First-principles data

Formula, Functional, Remark, Result
single Sc atom on freestanding pristine monolayer MoSe2 in the 1H phase, HSE06+rVV10 on r2SCAN+rVV10 geometries, the same calculation in r2SCAN+rVV10 missed its lab check, ETS − E_free atom for penetration through the sheet -0.83 eV
"lone potassium atom on a free-standing one-layer 1T-SnS2 membrane with two S vacancies, one in each face and as near each other as possible", RPBE on r2SCAN+rVV10 geometries, "the same calculation in r2SCAN+rVV10 missed its lab check; the highest hop lies on one face, not in the crossing", ETS − E_free atom for penetration through the sheet -1.12 eV; energy at the through-sheet saddle point with respect to an adatom on the defect-free sheet 1.14 eV
"lone Ni adatom on a suspended h-BN sheet, one layer thick, with one SW defect", r2SCAN+rVV10, this method missed its lab check; the atom heals the defect, ETS − E_free atom for penetration through the sheet -0.48 eV; energy of the penetration transition state referenced to bulk Ni 4.37 eV; energy at the through-sheet saddle point with respect to an adatom on the defect-free sheet 0.18 eV
"one Ni atom on free-standing single-layer 1H-MoS2 with 2 S vacancies at nearest separation across the two faces, at +6% (tensile) biaxial strain", rev-vdW-DF2 on r2SCAN+rVV10 geometries, the same calculation in r2SCAN+rVV10 missed its lab check; the saddle is unconfirmed; a lower path may be missing, ETS − E_free atom for penetration through the sheet -5.05 eV; energy at the through-sheet saddle point with respect to an adatom on the defect-free sheet -1.36 eV
"isolated Ti atom on defective free-standing ML InSe (one V_Se, upper face)", r2SCAN+rVV10, this method missed its lab check, ETS − E_free atom for penetration through the sheet -2.80 eV; energy of the penetration transition state referenced to bulk Ti 2.07 eV; energy at the through-sheet saddle point with respect to an adatom on the defect-free sheet -1.20 eV
single Li atom on freestanding 1H-WS2 monolayer with two adjacent S column vacancies (four S atoms missing), r2SCAN+rVV10, this method missed its lab check; the top is a crossing of two electronic states, ETS − E_free atom for penetration through the sheet 0.34 eV; energy of the penetration transition state referenced to bulk Li 1.96 eV; energy at the through-sheet saddle point with respect to an adatom on the defect-free sheet 1.79 eV
"one W atom on free-standing pristine monolayer 1H-MoS2, at 2% biaxial tension", rev-vdW-DF2 on r2SCAN+rVV10 geometries, the same calculation in r2SCAN+rVV10 missed its lab check, ETS − E_free atom for penetration through the sheet -2.77 eV
"one K atom on free-standing monolayer 1H-WSe2 with two Se vacancies, one in each face and as close as they can be", RPBE on r2SCAN+rVV10 geometries, "the same calculation in r2SCAN+rVV10 missed its lab check; the top is a crossing of two electronic states; the highest hop lies on one face, not in the crossing", ETS − E_free atom for penetration through the sheet 4.99 eV; energy at the through-sheet saddle point with respect to an adatom on the defect-free sheet 5.45 eV
Cr adatom on a free-standing 1H-MoS2 monolayer with a V_S2 column vacancy (top and bottom S of the same column missing), RPBE on r2SCAN+rVV10 geometries, the same calculation in r2SCAN+rVV10 missed its lab check; the top is a crossing of two electronic states, ETS − E_free atom for penetration through the sheet 0.72 eV; energy at the through-sheet saddle point with respect to an adatom on the defect-free sheet 1.56 eV
one Sr atom on a substrate-free 1T-SnS2 single layer with an isolated S vacancy in the upper atomic plane of S, RPBE on r2SCAN+rVV10 geometries, "the same calculation in r2SCAN+rVV10 missed its lab check; the highest hop lies on one face, not in the crossing", ETS − E_free atom for penetration through the sheet -2.71 eV; energy at the through-sheet saddle point with respect to an adatom on the defect-free sheet 0.40 eV
one Ir atom on free-standing monolayer 1T-HfSe2 with one Se vacancy in the upper face, RPBE on r2SCAN+rVV10 geometries, the same calculation in r2SCAN+rVV10 missed its lab check; may not be converged, ETS − E_free atom for penetration through the sheet -4.43 eV; energy at the through-sheet saddle point with respect to an adatom on the defect-free sheet -0.13 eV
"isolated Sn atom on unsupported graphene with a tetravacancy centred on one C site, its three neighbours also missing", HSE06+rVV10 on r2SCAN+rVV10 geometries, the same calculation in r2SCAN+rVV10 missed its lab check; a lower path may be missing, ETS − E_free atom for penetration through the sheet -0.98 eV; energy at the through-sheet saddle point with respect to an adatom on the defect-free sheet -0.52 eV
one Pt atom on free-standing graphene with a four-atom vacancy (one C plus its three nearest neighbours removed) whose 6 rim atoms each carry one H, HSE06+rVV10 on r2SCAN+rVV10 geometries, the same calculation in r2SCAN+rVV10 missed its lab check; an electronic state is unsure, ETS − E_free atom for penetration through the sheet -2.22 eV; energy at the through-sheet saddle point with respect to an adatom on the defect-free sheet -0.62 eV
single Cu adatom on a free-standing pristine GaS monolayer, RPBE on r2SCAN+rVV10 geometries, the same calculation in r2SCAN+rVV10 missed its lab check; may not be converged, ETS − E_free atom for penetration through the sheet 0.38 eV
"isolated sulfur atom on freestanding graphene with a one-ring, six-atom nanopore whose 6 rim carbons are replaced by oxygen", r2SCAN+rVV10, "not checked against measurements; roughly relaxed, and needn't be a minimum or a saddle", energy relative to the free atom (held at the neck of the widest channel) -0.01 eV
single Ta atom on freestanding pristine monolayer WS2 in the 1H phase, HSE06+rVV10 on r2SCAN+rVV10 geometries, the same calculation in r2SCAN+rVV10 missed its lab check, ETS − E_free atom for penetration through the sheet -0.60 eV
single Mg atom on freestanding h-BN monolayer with a 21.8° tilt grain boundary of pentagon-heptagon (5-7) pairs containing N-N bonds, RPBE on r2SCAN+rVV10 geometries, "the same calculation in r2SCAN+rVV10 missed its lab check; the highest hop lies on one face, not in the crossing", ETS − E_free atom for penetration through the sheet 1.93 eV; energy at the through-sheet saddle point with respect to an adatom on the defect-free sheet 1.88 eV
one C atom on free-standing monolayer h-BN with a single B vacancy, HSE06-D3(BJ) on r2SCAN+rVV10 geometries, "r2SCAN+rVV10 missed the one such barrier measured; partly strain, at r2SCAN+rVV10's lattice constant", TS energy for crossing the sheet (free-atom reference) -13.77 eV
one Br atom on free-standing graphene with a six-atom hole (one ring) whose 6 rim atoms are replaced by O, HSE06-D3(BJ) on r2SCAN+rVV10 geometries, "r2SCAN+rVV10 missed the one such barrier measured; partly strain, at r2SCAN+rVV10's lattice constant", TS energy for crossing the sheet (free-atom reference) 0.44 eV; energy relative to ½ Br2 (at the transition state for passing through) 1.59 eV
one Ta adatom on free-standing 1L 1H-MoS2 with one substitutional Nb (Nb_Mo), r2SCAN+rVV10, this method missed its lab check, ETS − E_free atom for penetration through the sheet -2.62 eV; energy of the penetration transition state referenced to bulk Ta 5.68 eV; energy at the through-sheet saddle point with respect to an adatom on the defect-free sheet 0.50 eV
single Sn atom on freestanding pristine monolayer 1T-SnS2, r2SCAN+rVV10, "this method missed its lab check; may not be converged; the highest hop lies on one face, not in the crossing", ETS − E_free atom for penetration through the sheet -0.46 eV; energy of the penetration transition state referenced to bulk Sn 2.93 eV
"lone indium atom on a free-standing one-layer 1T-TiS2 membrane with two S vacancies, one in each face and as near each other as possible", RPBE on r2SCAN+rVV10 geometries, the same calculation in r2SCAN+rVV10 missed its lab check; includes a lasting relaxation of the sheet; the empty opening is metastable, ETS − E_free atom for penetration through the sheet -0.53 eV; energy at the through-sheet saddle point with respect to an adatom on the defect-free sheet 1.85 eV
one Fe adatom on free-standing 1L 1H-MoS2 with one substitutional Nb (Nb_Mo), HSE06+rVV10 on r2SCAN+rVV10 geometries, the same calculation in r2SCAN+rVV10 missed its lab check; the path crosses beside the opening, ETS − E_free atom for penetration through the sheet 0.02 eV; energy at the through-sheet saddle point with respect to an adatom on the defect-free sheet 1.06 eV
one Ti atom on free-standing pristine monolayer 1T-PtSe2, rev-vdW-DF2 on r2SCAN+rVV10 geometries, the same calculation in r2SCAN+rVV10 missed its lab check; may not be converged, ETS − E_free atom for penetration through the sheet -4.43 eV
one O atom on free-standing monolayer 1H-MoS2 with O in place of one S of the upper face, HSE06-D3(BJ) on r2SCAN+rVV10 geometries, "r2SCAN+rVV10 missed the one such barrier measured; bonds of the sheet break open; changing places with one of the sheet's atoms may be far easier; partly strain, at r2SCAN+rVV10's lattice constant", TS energy for crossing the sheet (free-atom reference) 0.77 eV; energy relative to ½ O2 (at the transition state for passing through) 3.45 eV; energy relative to an adatom on the pristine sheet (at the transition state for passing through) 3.98 eV
one Mo atom on free-standing monolayer 1H-MoS2 with two neighbouring empty S columns, RPBE on r2SCAN+rVV10 geometries, the same calculation in r2SCAN+rVV10 missed its lab check; a lower path may be missing, ETS − E_free atom for penetration through the sheet -2.24 eV; energy at the through-sheet saddle point with respect to an adatom on the defect-free sheet -1.42 eV
one V atom on free-standing monolayer h-BN with a single N vacancy, HSE06+rVV10 on r2SCAN+rVV10 geometries, the same calculation in r2SCAN+rVV10 missed its lab check; the top is a crossing of two electronic states, ETS − E_free atom for penetration through the sheet -0.43 eV; energy at the through-sheet saddle point with respect to an adatom on the defect-free sheet 0.12 eV
single Co atom on free-standing graphene with a six-atom vacancy (one ring removed) whose 6 edge atoms are each terminated by one F, r2SCAN+rVV10, this method missed its lab check, ETS − E_free atom for penetration through the sheet -0.35 eV; energy of the penetration transition state referenced to bulk Co 4.55 eV; energy at the through-sheet saddle point with respect to an adatom on the defect-free sheet 0.47 eV
"one Li atom on free-standing monolayer 1H-TaS2 with two S vacancies, one in each face and as close as they can be", rev-vdW-DF2, the same calculation in r2SCAN+rVV10 missed its lab check, ETS − E_free atom for penetration through the sheet -0.21 eV; energy of the penetration transition state referenced to bulk Li 1.35 eV; energy at the through-sheet saddle point with respect to an adatom on the defect-free sheet 3.38 eV
single Fe atom on freestanding pristine monolayer 1T-PtSe2, RPBE on r2SCAN+rVV10 geometries, the same calculation in r2SCAN+rVV10 missed its lab check; may not be converged, ETS − E_free atom for penetration through the sheet -1.50 eV
"lone sodium atom on a free-standing one-layer 1T-SnS2 membrane with two S vacancies, one in each face and as near each other as possible", r2SCAN+rVV10, this method missed its lab check, ETS − E_free atom for penetration through the sheet -0.85 eV; energy of the penetration transition state referenced to bulk Na 0.28 eV; energy at the through-sheet saddle point with respect to an adatom on the defect-free sheet 1.52 eV
one W atom on free-standing monolayer 1H-WS2 with a vacancy of one W and three of its S neighbours (cut from the upper face), r2SCAN+rVV10, this method missed its lab check; the top is a crossing of two electronic states, ETS − E_free atom for penetration through the sheet -8.39 eV; energy of the penetration transition state referenced to bulk W -0.03 eV; energy at the through-sheet saddle point with respect to an adatom on the defect-free sheet -6.97 eV